Calculated properties

1. TaP (space group I41md), Mn substituting for Ta, 1 in 18: PBEsol (remark: doubtful) substitutional energy 2.01 eV
2. CoNiB (cobalt nickel boride) (space group Fdd2), Al_{Co} defect, 1 of 8 replaced: r2SCAN substitutional energy -0.28 eV
3. CdO (cadmium oxide) (space group I4/m), (101)-oriented surface, film thickness 10.4 Å: r2SCAN surface formation energy 0.59 J/m²; vs lab value: CdO (Fm-3m): mean surface energy = 0.5 J/m² (rough surface enthalpy from heat of dissolution of powder, heat of solution calorimetry)
4. (010)-oriented ordered Mg₀.₅Cd₀.₅S surface (space group Pmmn), film thickness 7.9 Å: HSE06 theoretical electronic band gap 2.16 eV
5. In8GaBi2 (space group Immm), (010) surface, 8.0 Å film: PET-OMAD-S (machine-learned potential) surface formation energy 0.38 J/m²
6. Ru₄Ni intermetallic (space group Immm), (010)-oriented surface, film thickness 7.4 Å: optB86b-vdW (remark: doubtful: it includes the strain energy of another functional's geometry) surface formation energy 3.28 J/m²
7. Co₂Pt₄CuAl intermetallic (space group Cm), (010)-oriented surface, film thickness 5.4 Å: r2SCAN surface formation energy 1.85 J/m²
8. ZrSe₂ (zirconium selenide) (space group P6₃/mmc), Sb_{Se} defect (site 2 of 2), 1 of 24 replaced: r2SCAN+D3(BJ) substitutional energy 2.21 eV
9. Ca₃GeN₃ (space group R3̄): LC-ωPBE theoretical largest eigenvalue gap in the neighborhood of the Fermi level 5.678 eV, theoretical highest occupied to lowest unoccupied eigenvalue gap 5.678 eV
10. Ru₃IrCo₃ intermetallic (space group P3m1): optB86b-vdW N(E) within ~0.4 eV of EF 1.121 states/eV per atom, DOS spin polarization near EF -11.85 %, highest spin moment of any atom 1.680 Bohr magnetons
11. Ta₄SiC₂ (space group Cmcm), V_{Ta}⁰ defect (4-fold site), 42 atoms per supercell, pure elements as reference: HSE06 (remark: doubtful: it includes the strain energy of another functional's geometry) E_form 4.00 eV
12. Sn4SbP2 (space group R-3m): r2SCAN (remark: doubtful) N(E) within ~0.2 eV of EF 0.322 states/eV per atom
13. Ti₂WTa₂C₅ (titanium tungsten tantalum carbide) (space group R3m), Ti_{W}⁰ defect, supercell of 40 atoms: r2SCAN+rVV10+SOC N(E) within ~0.4 eV of EF 0.258 states/eV per atom
14. Na₂ThAs₂ (sodium thorium arsenide) (space group P3̄m1), (101̄1)-oriented surface, film thickness 13.7 Å: HSE06 ionization energy 4.71 eV
15. CaMgSc₂Zn₄ intermetallic (space group R3̄m), (101̄0)-oriented surface, film thickness 4.1 Å: HSE06 theoretical electronic band gap 0.00 eV
16. Co2Pt6Ni (space group Fmmm), neutral Pt vacancy (next to 3 Co, 1 Ni and 8 Pt), 27-atom cell, from the pure elements: LDA (remark: doubtful: it includes the strain energy of another functional's geometry) E_form 2.20 eV
17. RuNi₄Ga₅ intermetallic (space group P4/mmm), (110)-oriented surface, film thickness 6.2 Å: r2SCAN-L N(E) within ~0.2 eV of EF 0.579 states/eV per atom
18. Nb₂W intermetallic, slab cut parallel to the (001) plane, film thickness ~10 Å: r2SCAN N(E) within ~0.2 eV of EF 1.145 states/eV per atom
19. Sc4Mo4B5C (space group P1): LDA (remark: doubtful: it includes the strain energy of another functional's geometry) Sc₂Mo₂C₃–Sc₂Mo₂B₃ mixing energy (C2/m endmembers as reference) 10.15 meV/atom
20. AgAu₅Zn₃Ga₆ intermetallic (space group P6̄2m), near pair: PBEsol N(E) within ~0.4 eV of EF 0.356 states/eV per atom, E(pair) − E(isolated defects) 0.040 eV
21. Sc₃HfO (scandium hafnium oxide) (space group Cm): r2SCAN D_calc 5.787 g/cm3, average nearest-neighbor distance ⟨dNN⟩ 2.306 Å, a 10.29 Å, b-axis lattice constant 6.473 Å, cell length c 5.675 Å, lattice angle β of the conventional cell 90.03 deg
22. Mg2HgZn2Se5 (space group I-4m2), P substituting for Se (next to 4 Mg), 1 in 25: HSE06 substitutional energy 3.48 eV
23. Ca₂SnSb₂ (calcium tin antimonide) (space group C2/m): r2SCAN N(E) within ~0.4 eV of EF 0.348 states/eV per atom
24. ScIrO₄ (scandium iridium oxide) (space group P2₁/c), (001)-oriented surface, film thickness 7.0 Å: WC ionization energy 5.82 eV